Calculated properties

compound	case	theory	remark	result
the gas-phase reaction BF3(NMe3) → BF3 + NMe3	-	a collision-limit estimate on PBE0-D3(BJ)	not checked against measurements	log10 of the upper-bound first-order rate constant (s⁻¹) in the high-pressure limit at 200 °C 6.3; log10 of the upper-bound first-order rate constant (s⁻¹) in the high-pressure limit at 300 °C 8.4; log10 of the upper-bound first-order rate constant (s⁻¹) in the high-pressure limit at 400 °C 9.9
am-InGaZnO4	O atom (bonded to 1 In and 2 Ga; to 1 In, 2 Ga and 1 Zn without the defect; 2.72 Å from the defect) at an O vacancy holding one H (charge -1; as H on metal; the missing O was bonded to 1 In, 1 Ga and 1 Zn; nearest metals Zn at 2.0 Å, In at 2.1 Å, Ga at 2.2 Å, Ga at 2.6 Å and Ga at 2.9 Å)	DFT (r2SCAN)	not checked against measurements; a learned potential made the glass; it may ionize in a larger cell; metals trap two of the electrons, and in HSE06 such forms are almost never as stable as charge +1; without the cell's charged background, about 0.2 eV higher per unit of positive charge; with the core hole its sign may differ	initial-state O 1s core-level binding energy shift relative to the O average in the defect-free film 0.14 eV; initial-state ΔBE(O 1s) vs. the same atom without the defect 0.00 eV
surface reaction CH3C(C)C(CH3)CHO(ads) + O(ads) → CH3C(C)C(CH3)CO(ads) + OH(ads) on Ru(10-15)	-	rev-vdW-DF2	-	r(C···H) of the scissile bond in the transition structure 1.36 Å; forming H-O bond distance at the TS 1.25 Å; magnitude of the TS imaginary frequency with the slab atoms held fixed 1383 1/cm; net Bader charge on the adsorbate in the activated complex -1.70 e; E_ZPE(TS) − E_ZPE(IS) -0.11 eV
oxygen vacancy in amorphous In–Ga–Zn–O (In:Ga:Zn = 1:1:4)	mean over 4 sites with 1 In + 1 Ga + 2 Zn around the O site	hybrid DFT (HSE06)	a learned potential made the glass; not checked against measurements	minimum one-hop energy barrier for vacancy migration, charge +2 0.85 eV